Q: What does HSE06 give for triclinic PbC2NH8I2Br [P1, #1]?
A: The theoretical least direct gap is 2.35 eV.